Simulation summary

Q: What does r2SCAN+rVV10 give for LuZr5CdIn in P4/mmm?
A: The mean atomic volume is 22.5 Å³/atom.

Q: What does PBE give for SmRu in Pm-3m (remark: 4f moments left out)?
A: The magnetization M is 0.00 μB per atom.

Task: estimate the r2SCAN result for Sr2CrTiO6 in P4/mbm.
Answer: mean atomic volume 11.5 Å³/atom

Task: estimate the HSE06 result for Na3AgS2 in R-3c.
Answer: calculated electronic band gap 3.20 eV

Task: estimate the PBE result for α-AgAlO2.
Answer: crystallographic density Dx 6.09 g/cc, decomposition energy ΔEd (compound minus competing phases) -46 meV/atom and cohesion energy 4.99 eV atom⁻¹

Task: estimate the r2SCAN+D4 result for BiTeBr in P3m1.
Answer: ΔE for Br(s) release 1.20 eV atom⁻¹ and first-stage gravimetric bromine release capacity 19.2 %

Task: estimate the HSE06 result for AgLuTe2 in P3m1.
Answer: mean atomic volume 31.3 Å³/atom

Task: estimate the r2SCAN+U result for Mn3Si2F6 in R-3m.
Answer: formation enthalpy -2.08 eV atom⁻¹

Q: What does r2SCAN give for Sr5Fe6O18 in R3m?
A: The calculated electronic band gap is 0.22 eV.

Task: estimate the PBE result for TaOCl2 in C2/m.
Answer: crystallographic density Dx 4.62 g/cc and cohesion energy 5.42 eV atom⁻¹

Q: What does r2SCAN+U give for K2FeAuF6 in Fm-3m?
A: The mean atomic volume is 16.3 Å³/atom.

Q: What does a learned potential, on a structure that the potential relaxed and DFT didn't give for Ga3VO12H12 in R3?
A: The mean atomic volume of the structure optimised with a machine-learned potential and not with DFT is 7.40 Å³/atom, the ΔEf with both energy and relaxation from an ML potential instead of DFT is -1.542 eV atom⁻¹ and the ΔE_MLIP vs. competing phases (MLIP-relaxed, not DFT-relaxed) is 34 meV/atom.

Task: estimate the r2SCAN result for TiMo in Cmmm.
Answer: magnetization M 0.00 μB per atom

Task: estimate the vdW-DF-cx result for TlAgSe in Pnma.
Answer: calculated electronic band gap 0.46 eV

Task: estimate the r2SCAN+U result for LiMn4O8 in Cm.
Answer: magnetization M 0.00 μB per atom

Q: What does r2SCAN+U+rVV10 give for FeMoCl6 in R3?
A: The crystallographic density Dx is 3.42 g/cc and the decomposition energy ΔEd (compound minus competing phases) is 55 meV/atom.

Task: estimate the r2SCAN result for TlPaF6 in P42/m.
Answer: crystallographic density Dx 6.39 g/cc, decomposition energy ΔEd (compound minus competing phases) -26 meV/atom and cohesion energy 5.30 eV atom⁻¹

Task: estimate the r2SCAN result for TlRa2PaO6 in C2/m.
Answer: formation enthalpy -2.81 eV atom⁻¹

Task: estimate the PBE result for ZrAs in Fm-3m.
Answer: formation enthalpy -1.10 eV atom⁻¹

Task: estimate the r2SCAN+rVV10 result for Ba2Ca2As2O in I4/mmm.
Answer: magnetization M 0.00 μB per atom

Q: What does r2SCAN+rVV10 give for TaBS in P-3m1?
A: The calculated electronic band gap is 0.00 eV.

Q: What does HSE06 give for Be2Al2S5 in C2/c?
A: The calculated direct gap Eg^dir is 3.50 eV.

Task: estimate the r2SCAN+U result for Rb5Co2O7 in Cmce.
Answer: crystallographic density Dx 3.86 g/cc and decomposition energy ΔEd (compound minus competing phases) 76 meV/atom

Task: estimate the r2SCAN+U result for Ba2FeVO5 in Cmmm.
Answer: magnetization M 0.00 μB per atom

Task: estimate the r2SCAN+D4 result for PCl9 in P-421m.
Answer: formation enthalpy -0.55 eV atom⁻¹

Q: What does r2SCAN+U give for rhombohedral double perovskite Sr2CrOsO6?
A: The crystallographic density Dx is 7.16 g/cc and the decomposition energy ΔEd (compound minus competing phases) is -75 meV/atom.

Q: What does r2SCAN give for BiIrF6 in R-3?
A: The crystallographic density Dx is 9.12 g/cc, the decomposition energy ΔEd (compound minus competing phases) is 95 meV/atom and the cohesion energy is 3.81 eV atom⁻¹.

Task: estimate the r2SCAN result for LaPd3Al2 in P6mm.
Answer: mean atomic volume 18.4 Å³/atom

Q: What does r2SCAN give for LiSmS2 in R-3m?
A: The formation enthalpy is -2.08 eV atom⁻¹.

Q: What does r2SCAN+U give for Rb3FeO4 in Imm2?
A: The mean atomic volume is 20.4 Å³/atom.

Task: estimate the r2SCAN result for FeCo2NiAl2 in P-3m1.
Answer: mean atomic volume 11.6 Å³/atom

Q: What does PBE give for KNi2Te3 in P-3m1?
A: The calculated direct gap Eg^dir is 0.25 eV.